| Formula | Space group | System | Theory | Remark | E_surf [J/m²] | lab value |
|---|---|---|---|---|---|---|
| Na3LaCl6 | R-3 | (11-20) surface, 10.5 Å film | hybrid DFT (HSE06) | - | 0.3 | - |
| Au3Cu2 | I4/mmm, #139 | (110)-oriented surface, 6.0 Å thick | BEEF-vdW | doubtful: it includes the strain energy of another functional's geometry | 1.0 | Cu0.4Au0.6 (alloy): mean surface energy = 0.91 J/m² (1123 K) |
| MgZrPdAg | F-43m, #216 | (110)-oriented surface, 13.9 Å thick | r²SCAN+SOC | - | 1.3 | - |
| Ba4Zn2In | R-3m, #166 | (10-11)-oriented surface, 9.8 Å thick | r²SCAN+SOC | - | 0.3 | - |
| CaMg5La2 | I4/mmm, #139 | (100)-oriented surface, 12.4 Å thick | DFT (PBEsol) | - | 0.8 | - |
| La2Pd2SiAs | P-6m2, #187 | (11-20)-oriented surface, 6.4 Å thick | PET-OMAD-S (machine-learned potential) | - | 1.2 | - |
| V9W | P2_1/m, #11 | (010)-oriented surface, 8.4 Å thick | DFT (r2SCAN) | - | 2.7 | - |
| CaPd2Sb | Pnma, #62 | (001)-oriented surface, 9.1 Å thick | DFT (LDA) | doubtful: it includes the strain energy of another functional's geometry | 1.2 | - |
| LaCuO3 | Pbcm, #57 | (110)-oriented surface, 7.6 Å thick | DFT (PBEsol) | - | 1.0 | - |
| VNi2Ga | Fm-3m, #225 | (110)-oriented surface, 6.1 Å thick | DFT (PBEsol) | - | 2.1 | - |
| CaWF6 | Fm-3m | (001) surface, 12.6 Å film | DFT (r2SCAN) | - | 0.3 | - |
| MnRhAs | P6_3mc, #186 | (11-20)-oriented surface, 4.0 Å thick | hybrid DFT (HSE06) | doubtful: it includes the strain energy of another functional's geometry | 1.1 | - |
| MgSc2Pd3 | P-3m1, #164 | (10-10)-oriented surface, 7.9 Å thick | DFT (PBEsol) | - | 1.5 | - |
| ordered CdS0.5Se0.5 | Pmmn, #59 | (100)-oriented surface, 3.9 Å thick | SevenNet-l3i5 (machine-learned potential) | - | 0.3 | - |
| Y2PtSi | P21/m | (001) surface, 21.9 Å film | HSEsol+SOC | doubtful: it includes the strain energy of another functional's geometry | 1.4 | - |
| La2CrAl3 | P6_3/mmc, #194 | (10-10)-oriented surface, 14.8 Å thick | N12 | doubtful: it includes the strain energy of another functional's geometry | 1.3 | - |
| RuPt | P-6m2 | (11-20) surface, 8.2 Å film | rMS-RPBEl | - | 2.5 | - |
| BaAuIn2Si | I4mm | (100) surface, 9.2 Å film | r²SCAN+SOC | doubtful: it includes the strain energy of another functional's geometry | 0.7 | - |
| KBr2 | C2/m, #12 | (010)-oriented surface, 7.4 Å thick | DFT (r2SCAN) | - | 0.1 | - |
| AgZnPO4 | I-4, #82 | (100)-oriented surface, 10.2 Å thick | DFT (PBEsol) | - | 0.5 | - |
| RuSn4 | Ccce, #68 | (110)-oriented surface, 5.5 Å thick | DFT (PBEsol) | - | 0.6 | - |
| TiMoSi4 | C2/m, #12 | (110)-oriented surface, 10.1 Å thick | DFT (PBEsol) | - | 1.6 | - |
| ordered AgCl0.5Br0.5 | Fmm2, #42 | (100)-oriented surface, 16.8 Å thick | PET-MAD-S 1.6 (machine-learned potential) | - | 0.1 | - |
| TiAlN | I-4m2, #119 | (100)-oriented surface, 6.2 Å thick | DFT (PBEsol) | - | 1.2 | - |
| AgGaTe2 | R3m, #160 | (11-20)-oriented surface, 11.1 Å thick | HISS+SOC | doubtful: it includes the strain energy of another functional's geometry | 0.1 | - |
| BaBi2O6 | Fddd, #70 | (010)-oriented surface, 8.1 Å thick | optPBE-vdW | doubtful: it includes the strain energy of another functional's geometry | 0.8 | - |
| MgCdHgS3 | Imm2 | (010) surface, 8.2 Å film | MS-PBEl | doubtful: it includes the strain energy of another functional's geometry | 0.3 | - |
| α-MoB | - | (100)-oriented surface, 7.8 Å thick | HSE12s | doubtful: it includes the strain energy of another functional's geometry | 4.2 | - |
| Ta2NbW5 | I4/mmm, #139 | (100)-oriented surface, 9.0 Å thick | PET-MAD-S 1.6 (machine-learned potential) | - | 3.1 | - |
| ordered Hg0.4Zn0.6S0.8Se0.2 | Cm, #8 | (010)-oriented surface, 5.9 Å thick | vdW-DF-cx | doubtful: it includes the strain energy of another functional's geometry | 0.6 | - |
| LuAuIn | P-62m, #189 | (10-10)-oriented surface, 6.7 Å thick | DFT (r2SCAN) | - | 1.4 | - |
| Rh3Si | I4/mcm, #140 | (101)-oriented surface, 6.5 Å thick | DFT (r2SCAN) | - | 2.1 | - |